Relaxed structures from a DFT study of a Ga vacancy near the interface of SiO2 on the polar faces of Al0.25Ga0.75N

They can include metastable forms and reference structures, such as a clean host or a free molecule. Learned potentials proposed many of the starting structures, and made any amorphous part.

A periodic cell (Al20Ga58H6N75O73Si33, net moment 3 μB), relaxed in r2SCAN:
265
Lattice="11.4786 0 0 -0.4415 11.4701 0 0.8757 -0.6175 24.9292" pbc="T T T"
N 2.299 8.832 0.439
N 8.498 7.167 0.481
N 4.625 11.059 0.573
N 9.407 4.146 0.679
N 6.242 4.884 0.735
N 3.295 5.71 0.715
N 0.166 6.438 0.702
N 5.424 7.926 0.677
N 1.036 3.389 0.849
N 10.76 9.56 0.833
N 7.788 10.319 0.833
N 1.881 0.41 0.861
N 10.376 1.127 0.923
N 7.228 1.898 0.862
N 4.135 2.691 0.951
Ga 8.032 5.395 1.243
Ga 10.3 7.709 1.22
Ga 4.095 9.297 1.205
Ga 6.793 0.079 1.34
Ga 3.747 0.843 1.306
Ga 11.156 4.694 1.34
Ga 1.925 7.027 1.268
Ga 7.223 8.509 1.29
Al 1.057 10.061 1.281
Ga 9.016 2.384 1.406
Ga 2.788 3.97 1.429
Al 5.022 6.165 1.367
Al 9.49 10.849 1.428
Al 0.595 1.651 1.457
Ga 5.913 3.163 1.498
N 8.036 5.441 3.229
N 10.287 7.723 3.196
N 7.168 8.479 3.245
N 4.111 9.23 3.202
N 1.109 9.983 3.199
N 6.774 0.083 3.288
N 3.729 0.854 3.282
N 0.629 1.644 3.321
N 11.172 4.69 3.287
N 5.014 6.21 3.262
N 1.982 7.014 3.257
N 9.453 10.79 3.298
N 8.976 2.399 3.351
N 5.913 3.202 3.411
N 2.811 3.999 3.363
Al 5.43 7.987 3.848
Ga 1.953 0.329 3.876
Ga 10.327 1.116 3.93
Ga 4.125 2.653 3.944
Ga 1.034 3.436 3.948
Ga 9.392 4.208 3.925
Al 6.323 4.975 3.917
Al 3.274 5.751 3.912
Ga 0.171 6.484 3.873
Ga 8.518 7.223 3.86
Al 2.395 8.763 3.884
Ga 10.789 9.5 3.856
Ga 7.663 10.258 3.902
Ga 4.576 11.017 3.914
Ga 7.211 1.864 3.967
N 5.263 7.99 5.717
N 1.94 0.348 5.824
N 6.327 4.973 5.818
N 3.245 5.754 5.817
N 8.687 7.097 5.77
N 2.407 8.752 5.816
N 10.79 9.518 5.81
N 7.67 10.491 5.808
N 10.33 1.115 5.867
N 7.185 1.847 5.907
N 4.114 2.653 5.887
N 0.998 3.449 5.88
N 9.445 4.205 5.875
N 0.21 6.452 5.851
N 4.591 11.02 5.886
Al 1.949 6.99 6.422
Al 6.739 0.097 6.497
Ga 3.697 0.849 6.481
Ga 0.623 1.63 6.474
Ga 8.98 2.388 6.456
Ga 5.893 3.194 6.491
Ga 2.785 3.965 6.457
Al 11.186 4.702 6.453
Ga 8.066 5.448 6.532
Ga 5.04 6.264 6.515
Ga 10.339 7.761 6.472
Al 4.155 9.274 6.471
Ga 1.066 10.041 6.458
Ga 9.452 10.773 6.456
N 11.186 4.672 8.341
N 1.937 6.966 8.329
N 6.753 0.116 8.389
N 3.674 0.889 8.441
N 0.654 1.581 8.421
N 8.979 2.383 8.379
N 5.866 3.234 8.45
N 2.812 3.92 8.396
N 10.29 7.775 8.415
N 4.176 9.238 8.385
N 1.067 10.1 8.429
N 9.448 10.771 8.39
N 8.037 5.44 8.48
N 5.061 6.248 8.513
N 7.138 8.484 8.734
Al 4.118 2.679 8.948
Ga 0.13 6.463 8.947
Ga 2.376 8.765 8.928
Ga 10.316 1.107 8.978
Ga 7.208 1.918 9.03
Ga 1.035 3.394 9.04
Ga 9.423 4.161 9.023
Ga 3.274 5.683 9.037
Ga 7.665 10.311 8.988
Ga 4.558 11.046 9.044
Al 1.96 0.374 9.055
Al 6.32 4.956 9.148
Ga 8.544 7.22 9.11
Ga 10.782 9.541 9.088
Al 5.378 7.999 9.193
N 4.087 2.731 10.786
N 10.304 1.121 10.884
N 9.436 4.103 10.936
N 0.158 6.49 10.873
N 2.358 8.691 10.867
N 7.695 10.301 10.925
N 1.992 0.393 11.008
N 7.256 1.919 10.982
N 0.994 3.311 10.987
N 3.203 5.722 11.029
N 4.53 11.026 11.033
N 6.316 4.935 11.11
N 8.548 7.237 11.065
N 10.829 9.58 11.088
Al 1.878 6.955 11.2
N 5.324 8.076 11.185
Ga 6.792 0.118 11.529
Ga 3.804 1.007 11.52
Ga 11.2 4.674 11.525
Ga 9.436 10.835 11.546
Al 0.552 1.543 11.569
Al 9.023 2.369 11.565
Ga 5.82 3.084 11.587
Ga 1.177 10.057 11.587
Ga 2.748 3.893 11.663
Ga 8.163 5.402 11.674
Ga 7.217 8.541 11.682
Al 3.936 9.342 11.683
Ga 4.971 6.21 11.823
Ga 10.34 7.741 11.756
O 5.071 1.972 13.038
O 2.668 9.759 13.121
O 11.717 0.957 13.188
H 2.796 3.78 13.182
O 6.952 -0.063 13.299
O 9.31 2.13 13.258
O 11.393 5.138 13.266
H 10.552 7.857 13.269
O 8.696 5.246 13.389
O 7.534 8.914 13.453
O 4.984 6.016 13.647
O 9.094 11.034 13.746
Si 10.299 1.081 13.968
Si 7.508 10.405 14.045
Si 10.088 5.232 14.196
Si 5.208 2.27 14.648
O 3.27 7.695 14.612
Si 3.005 9.28 14.688
O 6.388 3.409 14.768
O 4.401 10.039 14.91
Si 4.131 6.356 14.973
O 3.736 2.719 15.149
O 10.16 3.997 15.23
O 10.1 6.549 15.178
O 2.986 5.232 15.26
O 10.626 1.453 15.505
O 5.614 1.014 15.568
O 6.926 10.47 15.567
O 1.156 3.228 15.691
Si 2.689 3.744 15.83
O 1.893 9.549 15.83
O 7.752 5.59 15.892
Si 5.379 10.912 15.859
Si 11.069 2.948 16.021
Si 7.122 4.075 16.064
O 5.034 6.595 16.34
Si 8.949 6.668 16.289
O 8.638 8.266 16.52
O 10.921 9.659 16.647
O 8.133 3.01 16.743
O 5.917 4.276 17.136
Si 0.967 9.394 17.17
O 4.886 10.562 17.349
O 2.979 3.77 17.399
Si 9.473 9.394 17.352
O 10.623 3.06 17.586
O 8.612 10.745 17.631
Si 5.581 5.77 17.665
O 9.465 6.177 17.746
O 1.07 7.932 17.908
Si 9.065 2.967 18.082
O 1.435 10.535 18.245
O 6.913 6.283 18.488
O 4.382 5.636 18.729
Si 3.126 4.606 18.752
O 9.878 8.91 18.85
Si 5.367 -0.457 18.902
O 8.878 1.588 18.882
Si 8.423 5.782 18.925
Si 8.469 0.038 18.963
O 1.819 5.536 18.964
O 4.478 0.892 19.103
O 8.571 4.168 19.069
O 6.894 -0.065 19.166
Si 1.377 7.062 19.271
Si 1.683 -0.373 19.77
O 3.387 3.435 19.821
O 4.445 9.728 19.787
O 2.098 1.176 19.973
O 2.603 7.809 20.012
Si 3.583 1.854 20.077
Si 9.952 9.839 20.189
O 11.185 10.874 20.186
O 8.896 6.502 20.287
O 11.571 6.883 20.263
O 8.651 10.776 20.271
Si 3.268 9.103 20.717
O 2.142 10.261 20.818
Si 10.185 7.122 21.054
O 10.05 8.715 21.325
O 4.351 1.888 21.494
O 5.79 -0.267 22.074
O 3.648 8.652 22.237
Si 5.257 1.151 22.586
O 10.108 6.449 22.558
O 6.157 8.628 23.146
O 5.352 4.167 23.231
O 1.555 7.309 23.236
O 11.487 4.271 23.278
O 2.758 4.696 23.333
O 6.46 1.923 23.36
O 10.206 1.908 23.37
O 8.787 4.096 23.375
O 7.404 6.245 23.388
O 1.556 0.877 23.49
O 4.688 6.596 23.529
Si 2.701 8.376 23.546
Ga 6.025 10.366 23.515
O 8.211 -0.57 23.553
O 8.742 8.321 23.564
O 10.347 10.344 23.607
O 4.138 0.651 23.729
Ga 7.025 3.705 23.72
Ga 1.197 5.567 23.676
Si 8.962 6.734 23.671
O 2.011 9.861 23.664
Si 10.217 3.452 23.79
Si 4.209 5.064 23.842
Si 6.155 7.228 23.828
Ga 11.29 0.587 23.873
Si 2.724 -0.058 24.029
Si 8.874 9.851 23.989
H 11.585 9.038 24.741
H 8.067 1.256 24.765
H 1.942 2.761 24.753
H 5.099 2.119 24.866

A periodic cell (Al20Ga58H6N75O73Si33, charge +1, net moment 4 μB), relaxed in r2SCAN:
265
Lattice="11.4786 0 0 -0.4415 11.4701 0 0.8757 -0.6175 24.9292" pbc="T T T"
N 2.298 8.829 0.435
N 8.497 7.163 0.484
N 4.623 11.058 0.568
N 9.408 4.145 0.677
N 6.242 4.881 0.731
N 3.293 5.706 0.709
N 0.166 6.435 0.695
N 5.423 7.923 0.679
N 1.036 3.388 0.843
N 10.761 9.556 0.83
N 7.787 10.315 0.843
N 1.882 0.409 0.859
N 10.378 1.128 0.92
N 7.228 1.899 0.859
N 4.134 2.69 0.947
Ga 8.031 5.388 1.23
Ga 10.303 7.705 1.206
Ga 4.089 9.298 1.185
Ga 6.789 0.081 1.323
Ga 3.745 0.842 1.294
Ga 11.157 4.692 1.329
Ga 1.924 7.024 1.253
Ga 7.223 8.505 1.276
Al 1.056 10.061 1.268
Al 0.598 1.651 1.446
Ga 9.018 2.383 1.395
Ga 2.787 3.968 1.419
Al 5.019 6.157 1.351
Al 9.496 10.85 1.413
Ga 5.911 3.162 1.49
N 8.036 5.438 3.225
N 10.289 7.723 3.191
N 4.105 9.233 3.193
N 1.107 9.984 3.193
N 6.773 0.088 3.283
N 3.731 0.853 3.279
N 0.632 1.645 3.315
N 8.978 2.399 3.346
N 11.173 4.69 3.282
N 5.011 6.207 3.253
N 1.982 7.014 3.251
N 7.163 8.479 3.263
N 9.459 10.792 3.292
N 5.913 3.204 3.408
N 2.811 3.996 3.357
Ga 8.528 7.214 3.832
Al 5.411 7.982 3.791
Ga 10.792 9.5 3.846
Ga 1.954 0.329 3.867
Ga 10.332 1.122 3.916
Ga 4.124 2.652 3.936
Ga 1.035 3.436 3.939
Ga 9.396 4.205 3.913
Al 6.323 4.974 3.907
Al 3.269 5.747 3.897
Ga 0.174 6.481 3.861
Al 2.388 8.763 3.869
Ga 7.669 10.273 3.858
Ga 4.576 11.019 3.902
Ga 7.212 1.871 3.955
N 5.186 7.964 5.692
N 1.943 0.347 5.82
N 6.33 4.978 5.815
N 3.247 5.757 5.81
N 0.214 6.45 5.846
N 8.726 7.064 5.757
N 2.405 8.749 5.809
N 10.792 9.516 5.806
N 7.692 10.552 5.786
N 10.335 1.123 5.859
N 7.192 1.854 5.899
N 4.118 2.654 5.883
N 1.002 3.451 5.876
N 9.451 4.208 5.87
N 4.599 11.015 5.885
Al 1.948 6.988 6.423
Al 6.726 0.129 6.507
Ga 3.695 0.854 6.483
Ga 0.632 1.633 6.476
Ga 8.987 2.392 6.457
Ga 5.892 3.193 6.492
Ga 2.785 3.959 6.458
Al 11.193 4.702 6.454
Ga 8.07 5.423 6.543
Ga 5.025 6.223 6.537
Ga 10.37 7.76 6.482
Al 4.115 9.298 6.487
Ga 1.067 10.046 6.463
Ga 9.487 10.79 6.465
N 11.189 4.674 8.341
N 1.94 6.967 8.325
N 6.756 0.116 8.391
N 3.678 0.889 8.439
N 0.658 1.581 8.42
N 8.982 2.384 8.378
N 5.869 3.237 8.448
N 2.816 3.923 8.395
N 10.293 7.777 8.419
N 4.182 9.236 8.389
N 1.071 10.1 8.431
N 9.452 10.77 8.391
N 8.039 5.442 8.483
N 5.064 6.252 8.519
N 7.14 8.487 8.774
Ga 2.373 8.761 8.944
Ga 10.321 1.11 8.988
Ga 7.212 1.924 9.039
Al 4.12 2.68 8.954
Ga 1.037 3.394 9.046
Ga 9.431 4.16 9.031
Ga 0.137 6.463 8.958
Ga 7.673 10.328 9.008
Al 1.964 0.375 9.066
Ga 3.268 5.684 9.051
Ga 8.557 7.212 9.13
Ga 10.788 9.544 9.107
Ga 4.558 11.05 9.059
Al 6.322 4.954 9.161
Al 5.367 7.998 9.23
N 4.09 2.734 10.788
N 10.305 1.119 10.888
N 9.438 4.102 10.939
N 0.16 6.493 10.879
N 2.36 8.69 10.877
N 7.698 10.299 10.934
N 1.998 0.396 11.013
N 7.257 1.921 10.985
N 0.994 3.312 10.99
N 3.203 5.723 11.034
N 4.531 11.027 11.038
N 6.318 4.935 11.115
N 8.548 7.238 11.075
N 10.833 9.583 11.099
Al 1.878 6.956 11.23
N 5.322 8.077 11.2
Ga 6.79 0.121 11.538
Ga 3.809 1.014 11.543
Ga 11.202 4.674 11.536
Al 0.555 1.543 11.576
Al 9.026 2.368 11.573
Ga 5.82 3.085 11.599
Ga 1.184 10.064 11.612
Ga 9.441 10.837 11.579
Ga 2.749 3.891 11.669
Ga 8.164 5.398 11.684
Ga 7.216 8.54 11.701
Al 3.933 9.347 11.701
Ga 4.97 6.206 11.84
Ga 10.344 7.744 11.769
O 5.063 1.963 13.037
O 2.656 9.776 13.124
O 11.717 0.944 13.188
H 2.797 3.78 13.187
O 6.958 -0.065 13.302
O 9.316 2.126 13.261
O 11.4 5.148 13.27
H 10.544 7.855 13.284
O 8.706 5.247 13.39
O 7.537 8.911 13.464
O 4.985 6.002 13.655
O 9.096 11.03 13.741
Si 10.304 1.079 13.977
Si 7.508 10.403 14.058
Si 10.097 5.233 14.206
O 3.267 7.695 14.574
Si 5.203 2.271 14.652
Si 3.002 9.279 14.691
O 6.388 3.404 14.757
O 4.405 10.031 14.898
Si 4.123 6.358 14.974
O 3.731 2.728 15.142
O 10.163 3.99 15.225
O 10.105 6.548 15.183
O 2.974 5.237 15.259
O 10.629 1.449 15.512
O 5.604 1.009 15.564
O 6.921 10.473 15.574
O 1.154 3.226 15.694
Si 2.685 3.748 15.835
O 1.901 9.541 15.838
O 7.751 5.596 15.88
Si 5.369 10.909 15.861
Si 11.069 2.946 16.03
Si 7.117 4.082 16.056
O 5.019 6.61 16.339
Si 8.946 6.67 16.291
O 8.641 8.269 16.516
O 10.927 9.655 16.644
O 8.126 3.019 16.739
O 5.904 4.288 17.117
Si 0.968 9.39 17.177
O 4.862 10.558 17.344
O 2.978 3.772 17.401
Si 9.479 9.394 17.352
O 10.613 3.063 17.59
O 8.622 10.748 17.625
Si 5.572 5.778 17.66
O 9.457 6.177 17.747
O 1.071 7.926 17.91
Si 9.053 2.97 18.082
O 1.433 10.53 18.253
O 6.907 6.287 18.481
O 4.376 5.641 18.728
Si 3.124 4.607 18.755
Si 5.361 -0.461 18.899
O 8.863 1.59 18.877
Si 8.413 5.783 18.925
O 9.882 8.911 18.85
Si 8.467 0.037 18.955
O 1.815 5.533 18.972
O 6.893 -0.081 19.147
O 4.481 0.891 19.11
O 8.558 4.169 19.071
Si 1.374 7.058 19.274
Si 1.681 -0.373 19.776
O 3.39 3.436 19.822
O 4.442 9.724 19.785
O 2.096 1.177 19.975
O 2.595 7.807 20.021
Si 3.58 1.854 20.077
Si 9.948 9.841 20.189
O 11.186 10.87 20.199
O 8.886 6.502 20.288
O 11.565 6.886 20.265
O 8.649 10.781 20.267
Si 3.264 9.104 20.715
O 2.144 10.266 20.826
Si 10.177 7.125 21.049
O 10.033 8.716 21.329
O 4.343 1.89 21.5
O 5.798 -0.261 22.062
O 3.649 8.657 22.239
Si 5.255 1.151 22.581
O 10.108 6.449 22.556
O 6.157 8.628 23.149
O 5.353 4.166 23.226
O 1.55 7.308 23.235
O 11.489 4.262 23.276
O 2.756 4.692 23.328
O 6.457 1.92 23.366
O 10.196 1.902 23.376
O 8.789 4.102 23.381
O 7.402 6.24 23.388
O 1.557 0.878 23.491
O 4.687 6.595 23.531
Si 2.696 8.375 23.537
Ga 6.024 10.368 23.499
O 8.211 -0.571 23.569
O 8.735 8.314 23.578
O 10.348 10.337 23.623
O 4.143 0.638 23.728
Ga 7.026 3.701 23.707
Ga 1.195 5.564 23.66
Si 8.96 6.725 23.665
O 2 9.857 23.671
Si 10.216 3.449 23.785
Si 4.207 5.061 23.832
Si 6.155 7.225 23.822
Ga 11.29 0.585 23.861
Si 2.724 -0.061 24.023
Si 8.873 9.845 23.992
H 1.941 2.762 24.746
H 11.586 9.034 24.737
H 8.067 1.259 24.762
H 5.103 2.117 24.862

A periodic cell (Al20Ga58H6N75O73Si33, charge +4, net moment 1 μB), relaxed in r2SCAN:
265
Lattice="11.4786 0 0 -0.4415 11.4701 0 0.8757 -0.6175 24.9292" pbc="T T T"
N 2.31 8.809 0.437
N 8.502 7.134 0.488
N 4.647 11.04 0.585
N 9.427 4.111 0.684
N 6.237 4.849 0.737
N 3.299 5.688 0.702
N 0.179 6.415 0.687
N 5.419 7.899 0.667
N 1.046 3.371 0.837
N 10.761 9.544 0.849
N 1.899 0.397 0.867
N 10.385 1.099 0.938
N 7.233 1.863 0.889
N 4.143 2.67 0.947
N 7.792 10.305 0.861
Ga 8.028 5.336 1.136
Ga 10.329 7.691 1.121
Ga 1.942 7.011 1.224
Ga 7.2 8.507 1.192
Ga 4.094 9.284 1.167
Al 1.072 10.051 1.234
Ga 3.761 0.821 1.273
Ga 11.174 4.671 1.303
Al 5.02 6.136 1.331
Ga 6.799 0.046 1.357
Al 0.609 1.633 1.43
Ga 9.026 2.351 1.384
Ga 2.797 3.949 1.399
Al 9.49 10.833 1.431
Ga 5.915 3.131 1.486
N 8.045 5.406 3.236
N 5.018 6.185 3.247
N 1.991 7.001 3.25
N 10.304 7.714 3.212
N 4.118 9.215 3.196
N 1.119 9.974 3.185
N 3.755 0.834 3.279
N 0.642 1.632 3.311
N 11.186 4.678 3.276
N 7.16 8.451 3.252
N 9.445 10.767 3.338
N 6.814 0.032 3.36
N 8.986 2.385 3.352
N 5.93 3.175 3.418
N 2.823 3.978 3.351
Ga 8.529 7.189 3.476
Ga 1.974 0.323 3.841
Ga 0.202 6.458 3.819
Al 5.404 7.956 3.78
Ga 10.82 9.508 3.816
Ga 10.347 1.117 3.891
Ga 4.131 2.632 3.917
Ga 1.052 3.42 3.923
Ga 9.422 4.182 3.88
Al 6.315 4.951 3.878
Al 3.277 5.727 3.878
Al 2.401 8.754 3.851
Ga 7.686 10.202 3.918
Ga 4.583 10.996 3.908
Ga 7.228 1.842 3.956
N 5.196 7.956 5.69
N 1.961 0.366 5.809
N 10.345 1.123 5.845
N 6.327 4.97 5.802
N 3.264 5.744 5.803
N 0.219 6.455 5.829
N 2.416 8.751 5.81
N 10.822 9.548 5.789
N 7.217 1.802 5.912
N 4.12 2.647 5.875
N 1.005 3.461 5.868
N 9.463 4.227 5.855
N 4.617 11.002 5.903
N 7.651 10.155 6.033
Al 1.999 6.986 6.414
Al 6.734 0.089 6.545
Ga 3.713 0.851 6.489
Ga 0.654 1.649 6.475
Ga 9.002 2.356 6.461
Ga 5.876 3.131 6.488
Ga 2.793 3.954 6.453
Al 11.21 4.705 6.462
Ga 5.023 6.229 6.532
Al 4.127 9.291 6.487
Ga 1.13 10.088 6.464
Ga 9.563 10.835 6.486
Ga 8.001 5.126 6.61
Ga 10.672 7.858 6.551
N 7.739 8.883 6.658
N 7.58 8.8 7.907
N 11.203 4.701 8.34
N 1.953 6.991 8.312
N 6.74 0.179 8.414
N 3.688 0.912 8.441
N 0.681 1.614 8.417
N 8.988 2.424 8.374
N 5.875 3.278 8.438
N 2.824 3.939 8.391
N 10.345 7.807 8.398
N 4.187 9.259 8.403
N 1.082 10.135 8.43
N 9.512 10.845 8.388
N 8.036 5.475 8.453
N 5.072 6.284 8.527
Ga 10.357 1.177 9.013
Al 4.127 2.7 8.969
Ga 0.177 6.464 8.992
Ga 8.593 7.247 9.008
Ga 2.334 8.788 8.979
Ga 7.718 10.495 9.002
Al 1.982 0.413 9.095
Ga 7.211 1.981 9.063
Ga 1.054 3.413 9.066
Ga 9.472 4.175 9.057
Ga 3.234 5.678 9.077
Ga 4.551 11.088 9.101
Al 6.305 4.979 9.195
Ga 10.811 9.614 9.153
Al 5.054 7.941 9.358
N 4.096 2.771 10.794
N 10.299 1.151 10.895
N 9.438 4.139 10.941
N 0.15 6.537 10.889
N 8.493 7.303 10.916
N 2.357 8.714 10.904
N 7.691 10.319 10.875
N 2.006 0.434 11.029
N 7.256 1.958 10.994
N 0.99 3.344 11
N 3.193 5.761 11.044
N 6.317 4.966 11.122
N 10.832 9.624 11.112
N 4.522 11.059 11.058
N 5.3 8.107 11.204
Al 1.863 6.987 11.321
Ga 6.788 0.151 11.536
Ga 3.817 1.063 11.605
Al 0.553 1.569 11.6
Al 9.024 2.4 11.591
Ga 5.817 3.107 11.639
Ga 11.203 4.706 11.574
Ga 9.43 10.874 11.628
Ga 2.747 3.912 11.692
Ga 8.164 5.455 11.657
Ga 10.298 7.781 11.737
Ga 7.206 8.584 11.659
Ga 1.183 10.115 11.677
Al 3.905 9.409 11.768
Ga 4.963 6.204 11.889
O 5.038 1.967 13.037
O 2.611 9.837 13.137
O 11.705 0.924 13.185
H 2.81 3.814 13.205
O 6.96 -0.055 13.284
O 9.317 2.139 13.263
O 11.461 5.234 13.275
O 8.781 5.394 13.327
H 10.353 7.87 13.259
O 7.533 8.926 13.409
O 4.991 6.017 13.676
O 9.086 11.039 13.705
Si 10.3 1.094 13.993
Si 7.492 10.404 14.051
Si 10.14 5.306 14.207
O 3.251 7.721 14.491
Si 5.191 2.294 14.669
O 6.385 3.424 14.714
Si 2.983 9.301 14.712
O 4.396 10.048 14.866
Si 4.096 6.392 14.983
O 3.721 2.762 15.137
O 10.161 4.006 15.15
O 2.955 5.266 15.249
O 10.142 6.59 15.208
O 5.603 1.02 15.549
O 10.622 1.475 15.514
O 6.902 10.465 15.555
O 1.139 3.259 15.672
Si 2.668 3.778 15.843
O 7.764 5.629 15.824
O 1.907 9.543 15.867
Si 5.353 10.918 15.858
Si 11.053 2.989 16.015
Si 7.108 4.127 16.02
O 4.977 6.679 16.339
Si 8.947 6.7 16.29
O 8.641 8.297 16.503
O 10.93 9.668 16.647
O 8.106 3.06 16.707
O 5.872 4.348 17.047
Si 0.959 9.395 17.207
O 4.834 10.566 17.33
O 2.953 3.799 17.404
Si 9.479 9.415 17.352
O 10.583 3.129 17.561
Si 5.544 5.819 17.647
O 8.619 10.769 17.607
O 9.436 6.194 17.745
O 1.068 7.923 17.915
Si 9.024 3.004 18.059
O 1.419 10.526 18.29
O 6.886 6.318 18.453
O 4.361 5.657 18.72
O 8.85 1.617 18.839
Si 3.113 4.62 18.769
Si 5.352 -0.453 18.89
Si 8.46 0.063 18.931
Si 8.382 5.801 18.914
O 9.88 8.936 18.855
O 1.804 5.539 19.013
O 6.885 -0.069 19.117
O 4.469 0.894 19.116
O 8.513 4.188 19.057
Si 1.364 7.069 19.287
Si 1.675 -0.364 19.81
O 3.399 3.442 19.826
O 4.443 9.73 19.779
O 2.083 1.19 19.995
O 2.577 7.827 20.041
Si 3.571 1.86 20.08
Si 9.928 9.861 20.197
O 8.857 6.508 20.287
O 11.547 6.922 20.272
O 8.644 10.823 20.252
O 11.19 10.859 20.263
Si 3.265 9.121 20.711
O 2.163 10.296 20.862
Si 10.147 7.144 21.028
O 9.957 8.727 21.34
O 4.33 1.886 21.514
O 5.819 -0.265 22.045
O 3.655 8.671 22.246
O 10.106 6.446 22.543
Si 5.256 1.136 22.567
O 5.364 4.153 23.219
O 1.553 7.291 23.248
O 6.162 8.619 23.155
O 11.497 4.235 23.284
O 2.759 4.653 23.331
O 6.455 1.894 23.383
O 10.184 1.867 23.397
O 8.8 4.103 23.433
O 7.394 6.214 23.381
O 1.565 0.87 23.519
O 4.674 6.58 23.519
Si 2.702 8.361 23.522
Ga 6.047 10.364 23.471
O 8.232 -0.579 23.578
Ga 1.206 5.542 23.614
Si 8.955 6.691 23.639
O 8.718 8.284 23.641
O 4.163 0.593 23.733
Ga 7.027 3.664 23.678
O 1.982 9.828 23.717
O 10.371 10.296 23.655
Ga 11.298 0.553 23.846
Si 10.23 3.416 23.778
Si 4.21 5.041 23.812
Si 6.145 7.205 23.796
Si 2.735 -0.082 24.02
Si 8.883 9.829 23.993
H 1.954 2.74 24.739
H 8.062 1.203 24.791
H 11.572 9.057 24.758
H 5.125 2.095 24.861
